[PBEsol] BST50 [#38], at p = 4 GPa: largest Sr–ligand distance in the first coordination shell = 2.820 Å, volumetric change = -2.497 %